DFT results

DFT-r2SCAN run on ScHfN [P-6m2] finished: volume = 15 A^3/atom
rVV10 run on primitive-mixed CuAu Cu₂ZnSnS₄, -2.4% biaxial strain in the (001) plane finished: density of states N(E) averaged over approximately E_F ± 0.2 eV = 0.103 states/eV per atom, strain energy E_s = 6.083 meV per atom, average in-plane normal stress (+ tensile, − compressive) = -1.952 GPa
rVV10 run on CsTlZrBr₆ [R3, No. 146] finished: volume = 34 A^3/atom
DFT-HSE06 run on Sc₂HfCu [P4/mmm, No. 123], +1% uniaxial strain along [001], other dimensions held (remark: without LO-TO splitting) finished: highest optical phonon frequency at Γ = 178 cm^-1
WC run on Y₂InSe [R3̄m, No. 166] (remark: doubtful: it includes the strain energy of another functional's geometry) finished: ΔH_f = -1.2 eV/atom
GFN1-xTB (tight binding) run on SiSn [P6₃mc, No. 186], -2% biaxial strain in the (0001) plane finished: volume = 27 A^3/atom
DFT-HSE06 run on HfPd₅ [Cmmm, No. 65], on the lattice of VPd5 finished: lowest zone-center optical phonon frequency (negative if imaginary) = 115.2 cm^-1
PET-OMAD-S (machine-learned potential) run on RuPt₂Ag [P4/mmm, No. 123] finished: bulk modulus B = 212 GPa
DFT-PBEsol run on Zr₂As [I4/mmm, No. 139], at 8 GPa finished: volume = 18 A^3/atom
DFT-HSE06 run on In2Al3N5 [I-4m2], on the lattice of In2Ga3N5 finished: ⟨d_NN⟩ = 2.012 Å, mean bond length between the Al site and its 4 nearest neighbours = 1.953 Å
DFT-HSE06 run on SrSb₃ [C2/m, No. 12] (remark: doubtful: it includes the strain energy of another functional's geometry) finished: ΔH_f = -0.5 eV/atom
DFT (LDA) run on HgInF₅ [Cmcm, No. 63] finished: m_e* = 0.37 m_e
DFT (LDA) run on TlIrS₂ [R3̄m, No. 166] finished: volume = 19 A^3/atom
DFT-PBEsol run on KNaLi₂Be₄Sb₃P [Cm, No. 8] finished: calculated energy gap = 0.6 eV
DFT-r2SCAN run on SrCaAg₄S₄ [C2/m, No. 12] finished: calculated energy gap = 1.2 eV
PET-OMAD-S (machine-learned potential) run on InGaN₂ [R3m, No. 160], -1% biaxial strain in the (0001) plane finished: volume = 13 A^3/atom